With ωB97M-V without VV10//ωB97X-D3(BJ), we obtain for gaseous RuH(PF3)2 (name: hydridobis(trifluorophosphine)ruthenium) (remark: not checked against measurements) an orientationally averaged static electronic polarizability of 12.8 Å³.